PET-OMat-S (machine-learned potential) gives CrPt4Zn (P4/mmm) (remark: not the ground state) an elastic modulus C44 of 88.30 GPa, a Poisson's ratio (Hill) of 0.324, an aggregate compressional wave velocity V_P of 4.224 km s⁻¹, a v_t (polycrystal) of 2.157 km s⁻¹ and a θ_D^el of 294.5 K. HSE12s gives monoclinic H4NiO2F2 (C2/m) a magnetic moment of 0.22 Bohr magnetons per atom.